rhombohedral Bi6O8Te (R-3, rhombohedral) by MACE-MPA-0 (machine-learned potential) (remark: without LO-TO splitting) -> highest zone-center phonon 513 cm-1
orthorhombic InB3AsSb3 (Amm2, orthorhombic) by PBEsol (remark: without LO-TO splitting) -> highest zone-center phonon 582 cm-1
tetragonal Ni2PtTiGe2 (P4mm, tetragonal) by HSE06 (remark: without LO-TO splitting) -> highest zone-center phonon 291 cm-1
orthorhombic CuCoTi (Cmcm, orthorhombic) by MACE-MPA-0 (machine-learned potential) (remark: without LO-TO splitting) -> highest zone-center phonon 237 cm-1
C28H14Cl2N4 (P-1), +2.25% biaxial strain in the (001) plane, other dimensions held by r2SCAN+D3(BJ) (remark: without LO-TO splitting) -> highest zone-center phonon 3201 cm-1
hexagonal WK2F6 (P-62m, hexagonal) by PET-OMat-S (machine-learned potential) (remark: without LO-TO splitting) -> highest zone-center phonon 504 cm-1
tetragonal PtFe2B2 (P4/mbm, tetragonal) by PBEsol (remark: without LO-TO splitting) -> highest zone-center phonon 694 cm-1
tetragonal Ni3Pt2V3Mn2 (P4/mmm, tetragonal) by r²SCAN (remark: doubtful; without LO-TO splitting) -> highest zone-center phonon 275 cm-1
cubic Cu4CoNb (F-43m, cubic) by MACE-MPA-0 (machine-learned potential) (remark: without LO-TO splitting) -> highest zone-center phonon 343 cm-1
rhombohedral Sn2Rb2O3 (R-3m, rhombohedral) by PBEsol (remark: without LO-TO splitting) -> highest zone-center phonon 674 cm-1
K2LiMnH6 (P-3m1) by PET-OMat-S (machine-learned potential) (remark: without LO-TO splitting) -> highest zone-center phonon 1587 cm-1
monoclinic In2CoPd6 (C2/m, monoclinic) by PET-OMat-S (machine-learned potential) (remark: without LO-TO splitting) -> highest zone-center phonon 186 cm-1
HfTiAsSb (P63mc) by PET-MAD-S 1.6 (machine-learned potential) (remark: without LO-TO splitting) -> highest zone-center phonon 238 cm-1
Hf5Pt3 (P-4m2) by PET-MAD-S 1.6 (machine-learned potential) (remark: without LO-TO splitting) -> highest zone-center phonon 224 cm-1
C22H19NOSe (P1), at 2 GPa by MACE-MPA-0+D3(BJ) (machine-learned potential) (remark: without LO-TO splitting) -> highest zone-center phonon 3193 cm-1
orthorhombic Ti2ZrCr2CP4 (Imm2, orthorhombic) by PET-OMat-S (machine-learned potential) (remark: without LO-TO splitting) -> highest zone-center phonon 547 cm-1
rhombohedral ordered Mg0.25Cd0.75S0.5Se0.5 (R3m, rhombohedral) by SevenNet-l3i5 (machine-learned potential) (remark: without LO-TO splitting) -> highest zone-center phonon 293 cm-1
monoclinic Mn4P3 (C2/m, monoclinic) by PBEsol (remark: without LO-TO splitting) -> highest zone-center phonon 506 cm-1
SrSnSe2 (Cm) by PBEsol (remark: without LO-TO splitting) -> highest zone-center phonon 167 cm-1
cubic AlRhIrMg (F-43m, cubic) by SOGGA (remark: without LO-TO splitting) -> highest zone-center phonon 364 cm-1
C10H8I2N2Pt (C2/c), at 6 GPa by r2SCAN+D3(BJ) (remark: without LO-TO splitting) -> highest zone-center phonon 3229 cm-1
In2SeS (P-3m1) by r2SCAN+D3(BJ) (remark: without LO-TO splitting) -> highest zone-center phonon 282 cm-1
tetragonal TaK3Se4 (I-42m, tetragonal) by r²SCAN (remark: without LO-TO splitting) -> highest zone-center phonon 275 cm-1
UIr2Ge2 (I4/mmm) by r²SCAN (remark: not the ground state; doubtful; without LO-TO splitting) -> highest zone-center phonon 297 cm-1
cubic Fe4MnTi (F-43m, cubic) by SevenNet-0 (machine-learned potential) (remark: without LO-TO splitting) -> highest zone-center phonon 404 cm-1
cubic GaNiAuTi (F-43m, cubic) by vdW-DF3-opt1 (remark: without LO-TO splitting) -> highest zone-center phonon 205 cm-1
coronene (C24H12), at 3 gigapascals by rVV10 (remark: without LO-TO splitting) -> highest zone-center phonon 3180 cm-1
monoclinic SnCdPb6Te8 (P2/m, monoclinic) by SevenNet-0 (machine-learned potential) (remark: without LO-TO splitting) -> highest zone-center phonon 123 cm-1
BaMg2Hg3O6 (C2/m) by r²SCAN (remark: without LO-TO splitting) -> highest zone-center phonon 677 cm-1
tetragonal Ni2MnV (I4/mmm, tetragonal) by MACE-MPA-0 (machine-learned potential) (remark: without LO-TO splitting) -> highest zone-center phonon 271 cm-1
monoclinic ordered YSc0.5Ga0.5N2 (C2/m, monoclinic) by PBEsol (remark: without LO-TO splitting) -> highest zone-center phonon 597 cm-1
Li6UO6 (R-3) by PBEsol (remark: without LO-TO splitting) -> highest zone-center phonon 708 cm-1